First-principles data

crystal & case & method & remark & C_Q (e²qQ/h) of ¹¹⁵In [MHz] & η (EFG) \\
\hline
In-Zn-O in the amorphous phase (In:Zn at. ratio 1:3) & In atom (with a share of the trapped electrons; neighbours O at 2.18, 2.21, 2.24 and 2.30 Å; nearest metal Zn at 2.70 Å; 3.6 Å from the defect) at interstitial H (charge -1; as a hydroxyl; nearest metals Zn at 2.3 Å, Zn at 2.4 Å, Zn at 2.5 Å, Zn at 2.7 Å and Zn at 2.9 Å) & r²SCAN & such values missed their lab check, which had only other elements; a learned potential made the glass; it may ionize in a larger cell; metals trap two of the electrons, and in HSE06 such forms are almost never as stable as charge +1; includes a lasting rearrangement of the glass & -115 & 0.85 \\
In-Ga-Zn oxide (amorphous, 1:1:2 metal atomic ratio) & In atom (bonded to 6 O; 3.97 Å from the defect) at an O vacancy (charge +2; the missing O was bonded to 2 Ga and 1 Zn; nearest metals Ga at 2.1 Å, Zn at 2.4 Å, Zn at 3.1 Å, Ga at 3.2 Å and Zn at 3.5 Å) & r²SCAN & such values missed their lab check, which had only other elements; a learned potential made the glass & -309 & 0.62 \\
underdense amorphous InGaZnO$_{4}$ of density 5.53 g/cm³ & In atom (neighbours O at 2.04, 2.05, 2.05 and 2.16 Å; nearest metal Zn at 3.21 Å; 2.32 Å from the defect) at an O vacancy (charge +2; the missing O was bonded to 3 In and 1 Ga; nearest metals Ga at 2.1 Å, In at 2.3 Å, In at 2.6 Å, In at 2.6 Å and Ga at 3.3 Å) & LAK on r2SCAN geometries & such values missed their lab check, which had only other elements; a learned potential made the glass; includes a lasting rearrangement of the glass & -232 & 0.79 \\
amorphous In-Zn oxide (In:Zn = 1:2) & In atom (bonded to 5 O; to 6 O without the defect; 2.37 Å from the defect) at an O vacancy (charge 0; the missing O was bonded to 2 In and 2 Zn; nearest metals In at 2.0 Å, Zn at 2.0 Å, Zn at 2.1 Å, In at 2.4 Å and Zn at 3.4 Å) & r²SCAN & such values missed their lab check, which had only other elements; a learned potential made the glass; it may ionize in a larger cell & -269 & 0.66 \\